| Formula | Case | Theory | Remark | Nearest-neighbour distance from the molecule's Hf to surface O [angstrom] | Height of the precursor's Hf relative to the undisturbed layer's topmost non-H atom [angstrom] | net Bader charge of the adsorbed molecule [e] |
|---|---|---|---|---|---|---|
| OH-terminated amorphous SiO2 (4.1 OH nm⁻²) | (cyclopentadienyl)trimethoxohafnium adsorbed on a full inhibitor layer of (dimethylamino)trimethylsilane (bound by SiMe3(NMe2) + H* → SiC3H9* + C2H7N; 2.8 per nm²), less one molecule per cell,, 1.45 nm² of surface per supercell | r2SCAN+rVV10 | one patch of a glass that a learned potential made; the slab has a lower form | 3.37 | 0.5 | 0.01 |